WC run on Cu4CdCaO6 (space group Pmm2) (remark: doubtful: it includes the strain energy of another functional's geometry) finished: formation energy referenced to the Pmmn phases of CaCu2O3 and CdCu2O3 = 1.501 meV/atom